Calculated properties

Task: estimate the rev-vdW-DF2 result for the reaction TiI2* → TiI* + I* on N/Ti-terminated TiN(100) (remark: the saddle has no imaginary mode on a rigid slab).
Answer: Ti-I distance in the transition state (breaking bond) 5.44 Å, net Bader charge on the adsorbate in the transition state -0.17 e and zero-point correction to the forward barrier -0.01 eV

Q: What does HSE06 on r2SCAN geometries give for an O atom (neighbours Ga at 1.85 Å (which has 4 O), Zn at 1.94 Å (4 O), Zn at 1.98 Å (4 O); 2.39 Å from the defect) at interstitial H (charge 0; as H on metal; nearest metals Zn at 2.0 Å, Ga at 2.3 Å, Ga at 2.5 Å, Zn at 2.6 Å and Zn at 2.7 Å) in amorphous-phase InGaZnO$_4$ (remark: a learned potential made the glass; the structure isn't a minimum in HSE06; this form is never the stable one in HSE06)?
A: The isotropic ¹⁷O hyperfine coupling is -21.0 MHz, the principal ¹⁷O hyperfine value (smallest in size) is -11.3 MHz, the principal ¹⁷O hyperfine value (middle in size) is -11.8 MHz and the principal ¹⁷O hyperfine value (largest in size) is -39.8 MHz.

Q: What does PBEsol give for C$_\text{i}$ diffusion in MnP-type nickel monosilicide (path: the lowest for long-range travel along one line) (remark: a rival form or path lies close; not checked against measurements)?
A: The lowest principal value of the saddle's elastic dipole less the ground state's orientation average (positive if it expands the crystal) is -6.4 eV, the middle principal value of the saddle's elastic dipole less the ground state's orientation average (positive if it expands the crystal) is -2.6 eV and the highest principal value of the saddle's elastic dipole less the ground state's orientation average (positive if it expands the crystal) is 13.7 eV.

Task: estimate the rev-vdW-DF2 result for CH$_3$/θ-CuAl$_2$(001), Al-terminated surface (periodic surface cell of 1.46 square nanometres) (remark: not checked against measurements; at best metastable in rev-vdW-DF2; may be far too high, as forms that rebuild the surface were set aside).
Answer: mean adsorption energy per adsorbate (negative if bound) (10.9 per nm²) -1.79 eV

Task: estimate the B3LYP-D4/C-PCM result for the transition state in the aqueous cleavage of the Si-Cl bond of Si(OSiH3)2(OH)-Cl (a cluster model of SiO2 with leftover Cl) by OH⁻ (3 further explicit waters, etchant at 1 mol/L, direct path with no adduct; at this point: Si-O forms, Si-Cl breaks and 3 H transfers).
Answer: Si-Cl distance (bond to the leaving group) 2.339 Å, magnitude of the imaginary frequency 135 cm-1, Si-O distance (forming bond) 2.139 Å and angle between the forming bond and the bond to the leaving group 174 degrees

Task: estimate the HSE06 result for O interstitial in amorphous In-Ga-Zn-O (In:Ga:Zn = 3:1:1) (at a site where it rests at charge 0 as a peroxide ion, with O bonded to Ga at 1.97 Å, In at 2.19 Å, and O bonded to Zn at 2.01 Å, In at 2.20 Å, Fermi level at the conduction band minimum, against ½O2) (remark: a learned potential made the glass; not checked against measurements, and a related check on crystals missed; one site in one model).
Answer: formation energy (charge 0) 0.89 eV and formation energy (charge -2) 0.14 eV

Q: What does ωB97M-V//r2SCAN+rVV10 give for the reaction HfI2* + Cl* + HI(g) → HfI3* + HCl(g) at a top Hf atom (originally bonded to 4 O and 3 Cl) on m-HfO$_2$($\bar{1}$11) chlorinated to 9.2 Cl per nm² (in-plane supercell area: 1.31 nm2) (remark: not checked against measurements; includes the strain of a crowded layer; may include a rearrangement of the surface)?
A: The reaction energy of the ligand's uptake is 0.16 eV.

Q: What does transition-state theory on r2SCAN+rVV10 give for the reaction Si-Si + H2 → Si-H + H-Si of one molecule with one Si-Si bond in hydrogenated a-SiC containing 42 atom % H (Si$_{40}$C$_{44}$H$_{60}$ supercell) (at one 2.49 Å bond picked for a low product, with the attacked Si bonded to 3 C and 1 Si, and the leaving Si to 1 H, 2 C and 1 Si at angles of 96°, 107° and 119° to the bond) (remark: not checked against measurements; the glass is a bond-switching model; other bonds change too; may be several orders of magnitude too high; no tunnelling or back reaction)?
A: The log10 of the rate constant in s⁻¹ (once the molecule is beside the bond, 25 °C) is 0.2 and the log10 of the rate per bond in s⁻¹ (in equilibrium with the gas at 1 bar, 25 °C) is -27.4.